Computed values

Q: What does DD-r2SCAN give for a defect pair of tungsten on the hafnium site and an oxygen monovacancy in HfZrO4 (space group No. 7) (chemically ordered alloy, most stable configuration at every charge state) (remark: not checked against measurements)?
A: The relaxation volume at charge +3, Fermi level at the top of the valence band is -2.0 Å³ and the relaxation volume in charge state +3 with the Fermi level at the conduction band minimum is 4.5 Å³.

Task: estimate the r2SCAN ΔSCF on HSE06 geometries result for an O atom (bonded to 1 Si at 1.64 Å and 1 As at 1.83 Å with an angle of 110°; bonded to the added As; 0.9 Å into the amorphous Si3N4 from the interface) at a Si dangling bond (backed by two N and one O) with As in place of the Si (charge -1; spin moment 1 μB; 0.1 Å into the amorphous Si3N4 from the interface) in a stack of SiO2 on the Si3N4 substrate (remark: atoms' shifts narrowly missed their lab check; one small model of the interface; the mean of any spin-split line).
Answer: O 1s core-level shift relative to the same atom in the defect-free structure -1.57 eV

Task: estimate the r2SCAN with HSE06 band edges result for Er on Te's site in α-TeO2 (space group P41212) (in the growth that favours it most, with chemical potentials relative to the elements of -8.85 eV for Er and -0.97 eV for Te) (remark: not converged with the cell's size; the guest's 4f shell is frozen; not checked against measurements).
Answer: formation energy at the VBM for charge state +2 0.30 eV, formation energy at the VBM for charge state +1 1.16 eV, formation energy at the VBM for charge state -1 3.12 eV and formation energy for E_F in the middle of the band gap 1.04 eV

Q: What does transition-state theory on r2SCAN+rVV10 give for the etch step (*N)2(*NH)Si(OH) + H2O(g) + H2O(g) → (*N)(*NH)Si(OH)2 + *NH + H2O(g) (H2O breaking the Si-N back bond (to *N), with a second H2O as the proton's relay) on (0001) face of beta-Si3N4 carrying 6.0 OH and 6.0 NH groups per square nanometer (1.50 nm² surface cell) (remark: this method missed its lab check on barriers; the surface is metastable, as it has a lower form)?
A: The log10 of the rate constant in s⁻¹ for passage from the adsorbed state through the TS at 25 °C is -22.1, the log10 of the rate constant in s⁻¹ for passage from the adsorbed state through the TS at 250 °C is -7.8 and the log10 of the rate constant in s⁻¹ for passage from the adsorbed state through the TS at 600 °C is -0.2.